Compound, System, Functional, Remark, Bader charge of Kr [e], Largest displacement of an atom of the glass [Å], Strain energy of the glass [eV]
amorphous-phase La2Si2O7, "one Kr atom, at rest in the deepest energy well of a single cell, centered 1.35 Å from the closest atom of the undisturbed matrix, with a closest contact of 3.02 Å between Kr and O", r²SCAN+rVV10, a learned potential made the glass; bonds of the glass change; counted from a lower form of the glass, 0.00, 2.50, 0.35
amorphous-phase Nb2O5, "one Kr atom, at one cell's bottleneck, in a ring of 7 Nb and 7 O atoms, centred 1.97 Å from the nearest atom of the undisturbed glass, closest contact Kr to O 2.72 Å, at the transition state", r²SCAN+rVV10, a learned potential made the glass; bonds of the glass change, 0.03, 1.15, 2.18
amorphous-phase Ga2O3, "one Kr atom, at rest in the deepest energy well of a single cell, centered 2.38 Å from the closest atom of the undisturbed matrix, with a closest contact of 2.68 Å between Kr and O", r²SCAN+rVV10, a learned potential made the glass, 0.01, 0.52, 0.46